1. aqueous species CeF(H2O)7³⁺, square antiprism, S = 0: B3LYP-D4/C-PCM with no outer waters internuclear distance of the Ce–F bond 2.047 Å, shortest Ce–OH2 bond length 2.435 Å, longest Ce–OH2 bond length 2.474 Å